| formula | space group | case | theory | remark | result |
|---|---|---|---|---|---|
| gaseous SiH⁻ | - | triplet, anion of: silylidyne radical | r2SCAN-D4//ωB97X-D3(BJ) | the singlet is spin-contaminated, so the true gap is probably about twice this | electronic energy of the singlet relative to the triplet 0.17 eV |
| amorphous InGaZnO4 | - | In atom (neighbours O at 2.05, 2.07, 2.21 and 2.25 Å; H at 1.84 Å; nearest metal In at 3.08 Å; 1.84 Å from the defect) at an O vacancy holding one H (charge +1; as H on metal; the missing O was bonded to 2 In and 1 Zn; nearest metals In at 2.0 Å, In at 2.2 Å, Zn at 2.6 Å, Ga at 3.4 Å and Ga at 3.6 Å) | DFT (r2SCAN) | not checked against measurements; a learned potential made the glass; includes a lasting rearrangement of the glass; without the cell's charged background, about 0.2 eV higher per unit of positive charge; with the core hole its sign may differ | initial-state In 1s binding-energy shift (relative to its element's mean in the defect-free film) 0.64 eV; initial-state In 1s binding-energy shift (relative to the same atom without the defect) 0.78 eV |
| bixbyite In2O3 | Ia-3 | interstitial O next to interstitial O, in its lowest form at each charge | hybrid DFT (HSE06) | the pair may not be bound; not checked against measurements | change in formation energy at a hydrostatic volume change of -1.5% (charge +2, Fermi level at the valence band top) 294 meV; change in formation energy at a hydrostatic volume change of +1.5% (charge +2, Fermi level at the valence band top) -285 meV; change in formation energy at -2% biaxial strain in the (001) plane in the most favourable orientation (charge +2, Fermi level at the valence band top) 302 meV; change in formation energy at +2% biaxial strain in the (001) plane in the most favourable orientation (charge +2, Fermi level at the valence band top) -430 meV; change in formation energy at -1% strain under uniaxial stress along [110] in the most favourable orientation (charge +2, Fermi level at the valence band top) 18 meV; change in formation energy at +1% strain under uniaxial stress along [110] in the most favourable orientation (charge +2, Fermi level at the valence band top) -121 meV |
| trivalent silicon defect (bonded to two Si and one O) capped with Cl near the (001) Si/HfO2 interface | - | 0.5 Å into the Si from interface 1, the upper (001) face of Si against HfO2 | DFT (r2SCAN) | one site in one model; shallow levels aren't counted; a lower structure may be missing; the passivant also bonds to other atoms | stable charge across the gap of Si 0.00 e |
| gas-phase reaction IrCp(chd) → Ir(chd) + Cp | - | chd: 1,3-cyclohexadiene | PBE0-D3(BJ) | - | shortest Ir-C distance to the leaving ligand in the reactant 2.177 Å; longest Ir-C distance to the leaving ligand in the reactant 2.257 Å; total Wiberg-Mayer bond order to the leaving ligand 1.39; Bader charge on the leaving ligand in the reactant -0.25 e; electronic dissociation energy to unrelaxed fragments 584 kJ/mol |
| bond cleavage in gaseous GeH2F⁻ yielding GeHF⁻ and a neutral H atom | - | - | ωB97M-V//ωB97X-D3(BJ) | not checked against measurements | dissociation energy at 0 K 2.93 eV |
| Mo (110), bare | - | reaction [C5H4N]* + Hf(NMe2)4 → NMe2* + [C5H4N]Hf(NMe2)3* (Hf(NMe2)4 = tetrakis(dimethylamido)hafnium) at a full inhibitor layer of pyridine (bound by pyridine → C5H4N* + ½ H2; 4.6 per nm²), less one molecule per cell,, 1.54 nm² cell | rev-vdW-DF2//r2SCAN+rVV10 | not checked against measurements; from a constrained structure, not a true saddle | transition-state energy (relative to the separated reactants) 0.98 eV; activation barrier (from the adsorbed state) 1.52 eV |
| monoclinic As2Se3 | P21/c | Sb on Se's site, on the 4e site with 2 As neighbours at a mean 2.45 Å, with the pure elements as reservoirs | rev-vdW-DF2 with HSE06 band edges | not checked against measurements | formation energy with Fermi level in mid gap 1.03 eV; most stable charge with Fermi level in mid gap -1 e |